According to PBE+D3(BJ), a Cu substitutional on Li in intermetallic NaLiHg (No. 187) (1 in 12) has a mean density of states in a window of roughly ±0.4 eV centred on E$_{F}$ of 0.457 states/eV per atom.
According to RPBE, a Bi substitutional on Se (site 3 of 3) in Pd$_{2}$Se$_{3}$S (No. 4) (8.33% Bi) has a mean density of states in a window of roughly ±0.4 eV centred on E$_{F}$ of 0.553 states/eV per atom.
According to r²SCAN, intermetallic La$_{7}$Ni$_{3}$ (No. 186) has a mean density of states in a window of roughly ±0.4 eV centred on E$_{F}$ of 1.023 states/eV per atom.
At the LDA level, a Ga substitutional on Pt (site 1 of 3) in platinum palladium silicide (Pt$_{3}$PdSi$_{4}$) (No. 26) (16.7% Ga) shows a mean density of states in a window of roughly ±0.4 eV centred on E$_{F}$ of 0.317 states/eV per atom.
According to WC, hafnium zirconium titanium nitride (HfZr$_{2}$Ti$_{2}$N$_{5}$) (No. 160) has a mean density of states in a window of roughly ±0.4 eV centred on E$_{F}$ of 0.356 states/eV per atom.
At the PBEsol level, Ta$_{3}$Nb$_{3}$C$_{2}$N (No. 143) shows a mean density of states in a window of roughly ±0.4 eV centred on E$_{F}$ of 0.361 states/eV per atom and a ΔE$_{mix}$ vs. P31m TaNbN and P31m TaNbC of -14.18 meV/atom.
According to PBEsol, Eu2GaAl3 (R-3m) has a mean density of states in a window of roughly ±0.4 eV centred on E$_{F}$ of 1.312 states/eV per atom, a spin polarisation near the Fermi level of 65.95 % and a maximum spin magnetic moment on a single atom of 6.527 Bohr magnetons.
At the PBEsol level, barium magnesium lead antimonide (Ba$_{2}$Mg$_{4}$PbSb$_{3}$) (No. 115) shows a mean density of states in a window of roughly ±0.4 eV centred on E$_{F}$ of 0.375 states/eV per atom.
According to PBEsol, filled skutterudite LaFe$_{4}$P$_{12}$ (remark: doubtful) has a mean density of states in a window of roughly ±0.4 eV centred on E$_{F}$ of 0.303 states/eV per atom.
At the PW91 level, Pd$_{6}$SiGe$_{2}$ (No. 174) shows a mean density of states in a window of roughly ±0.4 eV centred on E$_{F}$ of 0.218 states/eV per atom.
According to PBE, chromium molybdenum silicide (CrMo$_{5}$Si$_{2}$) (No. 115) has a mean density of states in a window of roughly ±0.4 eV centred on E$_{F}$ of 0.559 states/eV per atom and a ΔE$_{mix}$ vs. Pm-3n Cr$_{3}$Si and Pm-3n Mo$_{3}$Si of 30.51 meV/atom.
According to PBE, niobium silicide (NbSi$_{2}$) (No. 153) has a mean density of states in a window of roughly ±0.4 eV centred on E$_{F}$ of 0.320 states/eV per atom.